Computed values

Within GW (G0W0 from r2SCAN), Zn<sub>20</sub>S<sub>4</sub>TeSe<sub>15</sub> [P1] is found to have a calculated maximum gap around the Fermi energy of 2.501 eV and a calculated ε(lowest unoccupied) − ε(highest occupied) of 2.501 eV.

The neutral point defect V<sub>Mg</sub> (site 1 of 3) in Mg<sub>3</sub>CdZn<sub>3</sub>O<sub>7</sub> [Cm] (supercell of 28 atoms) was studied in HSEsol (remark: doubtful), where its calculated maximum gap around the Fermi energy equals 0.884 eV.

The neutral point defect Mg<sub>i</sub> in Mg<sub>5</sub>Cd<sub>3</sub>S<sub>8</sub> [P-4] (supercell of 32 atoms) was studied in PBE0, where its calculated maximum gap around the Fermi energy equals 2.081 eV and its calculated ε(lowest unoccupied) − ε(highest occupied) equals 1.513 eV.

Within PBEsol, the neutral point defect V<sub>Li</sub> in LiAg<sub>3</sub>Br<sub>4</sub> [I-42m] (supercell of 32 atoms) is found to have a calculated maximum gap around the Fermi energy of 1.616 eV and a calculated ε(lowest unoccupied) − ε(highest occupied) of 0.000 eV.